Simulation summary

r2SCAN+rVV10 gives rock-salt MgO(100)/cubic MgSe(100) a work of separation of 0.46 J/m², a shortest distance across of 2.05 Å and an interface dipole of -0.68 eV.
r2SCAN+rVV10 predicts that orthorhombic BaI2(001)/α-B6O(10-11) has a work of separation of 0.96 J/m², a shortest distance across of 2.25 Å and an interface dipole of -1.80 eV.